Crystal  Symmetry  Case  Method  Result
monoclinic Cs$_{5}$F$_{4}$Cl(100) surface  #12  12.5 Å thick film  DFT-HSE06  theoretical minimum direct energy gap 4.879 eV
orthorhombic Sr$_{4}$Pt$_{3}$Ga  #25  -  DFT-PBEsol  electronic density of states near the Fermi level (within about 0.4 eV) 0.455 states/eV per atom
hexagonal YTlSeTe(11$\bar{2}$0) surface  #187  6.3 Å thick film  mBEEF  electron affinity (EA) 2.97 eV
RhNiCuGa  -  thin film exposing the (110) face, with a thickness of about 8 Å  DFT-HSE06  theoretical VBM–CBM gap 0.00 eV
hexagonal Y$_{5}$Sn$_{3}$  #193  substitutional lutetium impurity at the yttrium site (LuY) (15-fold site), 1 in every 20 substituted  DFT-PBEsol  electronic density of states near the Fermi level (within about 0.4 eV) 0.691 states/eV per atom
cubic PtSbSe  #198  -  DFT-PBEsol  electronic density of states near the Fermi level (within about 0.4 eV) 0.431 states/eV per atom
monoclinic Sr$_{2}$AlGeP(010) surface  #11  4.2 Å thick film  DFT-PBEsol  electron affinity (EA) 2.08 eV
tetragonal ordered W$_{0.5}$Mo$_{0.5}$(100) surface  #129  11.1 Å thick film  DFT (LDA)  work function φ 5.13 eV